Simulation summary

Si–N bond cleavage in Si(NHSiH3)2(NH2)-NH2 (a silicon nitride cluster model) by OH⁻ with N(CH3)4⁺ in aqueous solution (reactants plus 3 explicit H2O, preformed etchant complex conc. 1 M, associative mechanism) was studied in r2SCAN-D4/SMD//B3LYP-D4 (remark: this method missed its lab check; the change with temperature is unreliable; ωB97M-V's Si-N barriers are far below those from measured etch rates), where its log10 of the Eyring rate per bond in s⁻¹ (80 °C, 1 mol/L of preassociated etchant) equals 3.7.
Within transition-state theory on HSE06-D3(BJ)//r2SCAN+rVV10 with a CCSD(T) cluster correction, the reaction O-Si(SiCl3)Cl2* + H2O + NH3 → O-Si(SiCl3)Cl(OH)* + NH3·HCl (co-reactant's ligand exchange; following O-H* + Si2Cl6 → O-Si(SiCl3)Cl2* + HCl; the grafted Si is bonded to one O of the surface; SiCl3 = trichlorosilyl) on α-cristobalite SiO2(101) slab with 4.9 single Si–OH groups per square nanometer of surface (A_cell = 1.63 nm²) (remark: r2SCAN+rVV10 missed its lab check on barriers; the products lie above the transition state) is found to have a log10 of the rate constant of crossing the barrier in s⁻¹ (from the adsorbed state, 100 °C) of 8.9, a log10 of the rate constant of crossing the barrier in s⁻¹ (from the adsorbed state, 200 °C) of 9.6, a log10 of the rate constant of crossing the barrier in s⁻¹ (from the adsorbed state, 300 °C) of 10.1 and a log10 of the rate constant of crossing the barrier in s⁻¹ (from the adsorbed state, 400 °C) of 10.4.